Computed values

Task: estimate the PBEsol at r2SCAN's lattice result for Al on Ga's site in β-Ga2O3 (C2/m) (charge 0, at a 6-fold site of Ga, Cs symmetry).
Answer: mean separation of the defect's aluminum atom from 4 neighbouring oxygen atoms 1.906 angstrom

Q: What does RPBE at r2SCAN's lattice give for the Y$_\text{La}$–Al$_\text{La}$ complex in A-type La$_{2}$O$_{3}$ (charge 0, C1 but nearly Cs symmetry)?
A: The mean separation of the defect's aluminum atom from 4 neighbouring oxygen atoms is 1.811 angstrom.